r²SCAN gives Sn migration by the vacancy mechanism in HfC in Fm-3m (on C's site, paired with a vacancy of C) a Bader atomic charge of tin in the transition-state configuration of -0.50 e, a m_Sn at the TS of 0 μB, a saddle-point relaxation volume of 26.3 Å³, a closest Sn-C contact in the saddle-point configuration of 2.16 Å and a closest Sn-Hf contact in the saddle-point configuration of 2.58 Å.
r²SCAN gives Ga vacancy at the P-type core of the pure-edge Lomer dislocation in GaP in F-43m (Burgers vector 1/2⟨110⟩, line along ⟨110⟩, glide plane (001), core structure: 5/7 ring, one defect per 15.4 Å of line) (remark: this method missed its lab check in Si; may be much too strong, as the cell's other dislocations add to the shear; includes the potential of a charged line, which depends on the cell; the crystal between the cell's cores is strongly sheared) a dislocation binding energy for a Fermi level 0.34 eV above the valence band maximum, positive if attractive of 1.82 eV and a dislocation binding energy for a Fermi level 1.14 eV above the valence band maximum, positive if attractive of 2.21 eV.
HSE06 ΔSCF on r²SCAN+rVV10 geometries predicts that a surface O atom (bonded to 3 Hf, and to W of the adsorbate; 1.2 Å below the adsorbate-free surface's top heavy atom) beside reacted W(NtBu)2(NMe2)2 (turned into C12H31N4OW (with OH from the slab, on Hf and O)) on hydroxylated m-HfO2(-111) with terminal and bridging OH coverages of 2.3 and 2.3 nm⁻² (at a coverage of 0.57/nm²) (remark: its lab check passed, but had no case like this; other products may be lower) has an O 1s binding energy (referenced to the vacuum level of the adsorbate-free surface, calibrated to one measured line) of 535.20 eV and an O 1s core-level shift with respect to the substrate line of 0.00 eV.
PBEsol gives V solute at the Σ11 (332)/[1-10] symmetrical tilt grain boundary of bcc Mo (1 solute atom per 0.93 nm²) (remark: the same calculation in r2SCAN missed its lab check) a segregation energy at the most stable site, relative to a substitutional site in bulk Mo (negative = favorable segregation) of 0.06 eV.
transition-state theory on r²SCAN-D4//ωB97M-V predicts that the gas-phase reaction HfCl3(OiPr) → HfHCl3 + Me2CO (remark: not checked against measurements; the saddle lies below the separated products) has a log10 k∞ (s⁻¹) at 400 °C of -1.6.
r²SCAN on HSE06 geometries predicts that the Al_Mg–N_O center in MgO (charge +1, spin 1/2, about C2v symmetry, nucleus: O with 6 Mg at 2.09 to 2.11 Å, 3.06 Å from the atom with the most spin, mean of 4 alike) has a ¹⁷O quadrupole coupling constant of 0.13 MHz and an integrated spin magnetization in the atom's Voronoi volume of 0.006 electrons.
optB88-vdW//rev-vdW-DF2 predicts that the surface dissociation step Hf(NH3)Br3* + * → Hf(NH2)Br3* + H* on Hf/N-terminated HfN(100) (remark: this method puts whole depositions too far uphill) has a reaction energy relative to isolated adsorbed species, without coadsorbate interactions of -1.82 eV.
r²SCAN+rVV10//rev-vdW-DF2 gives the sublimation Cu2(C6H6F9O3P)4(O2CCF3)2(s) → Cu2(C6H6F9O3P)4(O2CCF3)2(g) (C6H6F9O3P has SMILES FC(F)(F)COP(OCC(F)(F)F)OCC(F)(F)F) (molecular crystal, space group P21/c, 2 formula units per primitive cell, an ordered model of a disordered crystal) (remark: the same calculation in rev-vdW-DF2 missed its lab check on differences between like compounds) an electronic sublimation energy (no vibrational corrections) of 279.9 kJ mol⁻¹ and a sublimation enthalpy ΔH_sub at 298 K of 274.1 kJ mol⁻¹.
DD-PBE0 on HSE06 geometries gives the Ga_Al–Ga_Al center in corundum (Al2O3) (charge +1, spin 1/2, about C1 symmetry, nucleus: Ga with 6 O at 1.87 to 2.15 Å, part of the defect, 2.15 Å from the atom with the most spin) (remark: the isotropic part lacks core polarization) an isotropic hyperfine parameter a(⁶⁹Ga) of -17.2 MHz and a Ga-69 dipolar hyperfine constant A_dip (A∥ = A_iso + 2A_dip) of 0.32 MHz.
r²SCAN on r²SCAN+rVV10 geometries predicts that the reaction Si-O + H2S → Si-SH + H-O of one molecule with one Si-O bond in SiOCN glass (H atomic fraction 11%, model stoichiometry Si40O40N18C10H14) (for one 1.63 Å Si–O bond chosen for its low-energy transition state, attacked Si coordinated by 4 O, leaving O by 2 Si, Si–O–Si angle 156°) (remark: the same calculation in r2SCAN+rVV10 missed its lab check on reaction energies; the glass is a bond-switching model) has a ΔE_rxn (vs. free molecule + empty glass, negative = favourable) of 0.53 eV.
LDA on r²SCAN+rVV10 geometries predicts that ferroelectric t-PbZr0.5Ti0.5O3(001) (P4mm) between (001)-oriented iridium plates with no voltage across them (t = 17 cation planes, (Zr,Ti)O2 at both ends, ordered alloy, fcc Ir electrode adopting the film lattice, abrupt interfaces, monodomain) (remark: not checked against measurements; carriers spilled into the film in r2SCAN+rVV10, so barriers and fields reflect a pinned band edge, not the interface) has an out-of-plane electric field in the film (negative when opposite to the polarization) of -3.1 MV/cm.
PBEsol predicts that the band of the antisymmetric Ru-C stretch of CH bonded to two C and Ru (mixed with the skeletal bend at CH bonded to two C and Ru; one mode per cell) at the reacting site before the step O-Ru(C5H5)* + H2O + H2O → O-Ru(OH)* + CpH + H2O (earlier: RuCp2 binds at O-H and loses Cp as CpH) on α-cristobalite SiO2(101) slab bearing 4.9 single silanols (≡Si-OH) per square nanometer of surface (1.6 nm² surface cell) (remark: such values missed their lab check in r2SCAN+rVV10) has a harmonic wavenumber of 483 1/cm.
PBEsol gives Ag randomly substituted for Ru in Ru in P63/mmc (6.2 defects per 100 lattice sites) a DOS at EF of 0.83 states/(eV atom).
PBEsol gives a cluster of 3 Ag atoms on a single layer of 1T-SnS2 (best structure from the search, no reaction with the substrate) (remark: the same calculation in r2SCAN+rVV10 missed its lab check) an average adatom–adatom binding energy per atom of the cluster, isolated-adatom reference (positive = attractive) of 0.08 eV, an energy to remove one atom from the cluster as an isolated adatom of 0.65 eV, an E_f/atom, referenced to the bulk metal of 1.07 eV and a binding energy per atom relative to free atoms (positive = bound) of 2.02 eV.
r²SCAN predicts that an O atom (bonded to 4 Zn; 2.98 Å from the defect) at an O vacancy holding one H (charge -1; as H on metal; the missing O was bonded to 1 Ga and 3 Zn; nearest metals Zn at 1.3 Å, Ga at 1.7 Å, Zn at 2.0 Å, Zn at 2.1 Å and Zn at 3.2 Å) in amorphous Ga-Zn-O with Ga:Zn = 1:2 (remark: such values missed their lab check; a learned potential made the glass; it may ionize in a larger cell; metals trap two of the electrons, and in HSE06 such forms are almost never as stable as charge +1) has a ¹⁷O NMR quadrupolar coupling parameter C_Q of 2.24 MHz and an electric field gradient asymmetry parameter of 0.89.
G0W0@ωB97X-D3(BJ)//ωB97X-D3(BJ) gives gaseous SnMe3(GeH3) (name: (germyl)trimethyltin) an electron binding energy of occupied level 1, numbered downward from the highest with degenerate levels taken together of 9.4 eV.